With r2SCAN, we obtain for a regular Si-Si bond near the interface of nitrided SiO2 on Si(001) (1.2 Å into the Si from interface 1, at a site bonded to 1 N + 3 Si) (remark: one site in one model; shallow levels aren't counted) a charge state of lowest formation energy over the whole Si band gap of 0.00 e.
Calculations on the F interstitial complexed with the H interstitial in quartz (SiO₂) in P3₂21, No. 154 (net magnetization 1 μB (q = +1), 0 μB (q = 0), metastable geometry for q = 0) with r2SCAN (remark: one charge would lose its carrier to a band; such energies were too low in their lab check) yield an Eem for electron capture at q = +1 (vertical, if radiative) of 5.06 eV and a vertical hole photoionization energy of the defect in charge state +1 of 1.55 eV.
With r2SCAN, we obtain for an O atom (bonded to 3 Ga; 3.47 Å from the defect) at an O vacancy (charge +2; the missing O was bonded to 4 Ga; nearest metals Ga at 1.9 Å, Ga at 2.1 Å, Ga at 2.2 Å, Ga at 2.4 Å and Ga at 3.6 Å) in amorphous gallium zinc oxide with an atomic Ga:Zn ratio of 5:1 (remark: not checked against measurements; a learned potential made the glass; without the cell's charged background, about 0.2 eV higher per unit of positive charge; with the core hole its sign may differ) an initial-state contribution to the O 1s binding energy shift from the average over O atoms in the defect-free film of 0.30 eV and an initial-state chemical shift of the O 1s XPS binding energy from the same atom's defect-free value of 0.13 eV.
With ωB97M-V//ωB97X-D3(BJ), we obtain for gaseous ZnMeCl (name: chloro(methyl)zinc) a C 2p contribution to the hole orbital after ionisation without geometry relaxation of 63 %, a Cl 3p contribution to the hole orbital after ionisation without geometry relaxation of 20 %, a Zn 4s contribution to the hole orbital after ionisation without geometry relaxation of 8 %, a portion of the vertically ionised orbital falling outside the shells occupied in the free atoms of 5 % and a √⟨r²⟩ of the orbital emptied upon vertical ionization of 1.9 Å.
Calculations on the gas-phase reaction SiCl3(OiPr) → SiHCl3 + Me2CO with ωB97M(2)//PBE0-D3(BJ) (remark: not checked against measurements) yield a one-step enthalpic barrier at 298 K of 293.7 kJ mol⁻¹.
With one-shot HSE06 on r2SCAN+rVV10 orbitals and geometries, we obtain for an isolated slab with 8 metal-atom layers built from bulk P21/c HfO₂ in the (011) orientation (O → NH substitution, 3 per 37 Å² on each side) (remark: not checked against measurements; sensitive to the arrangement of H; the k-mesh can miss a band edge) a mean IE of the two faces of 5.97 eV, an EA (average of both surfaces) of 1.17 eV and a calculated electronic band gap (counting any surface states) of 4.80 eV.
Calculations on a Ti atom (bonded to 4 Br, and to 2 O of the surface) of intact adsorbed TiBr4 on amorphous Al2O3 with 7.2 OH per nm² (coverage 0.90 per nm²) with PBEsol ΔSCF on r2SCAN+rVV10 geometries (remark: its lab check passed, but had no case like this; one small patch, and a learned potential made the glass; the surface is metastable, as it has a lower form; partly dissociated, with a bond stretched by over 18%; its calibration, in a metal, may not carry over; a bond of the surface opens; less sure, as electrons probably drifted into a level that the hole pulls down; less sure for a transition metal in a compound) yield an EB(Ti 2p3/2) (adsorbate-free surface E_vac = 0, calibrated to one experimental line) of 462.19 eV.
With r2SCAN, we obtain for Mg on Al's site in Al3Nb in I4/mmm (the 2b Al site, D022 structure) (remark: not checked against measurements) a ΔEf relative to the most stable Mg site (Al-rich limit set by E_f = 0 for a native defect) of 1.22 eV, a ΔEf relative to the most stable Mg site (Nb-rich limit set by E_f = 0 for a native defect) of 0.00 eV and a relative formation energy of Mg (most stable site = 0) at chemical potentials midway between the two limits of 0.00 eV.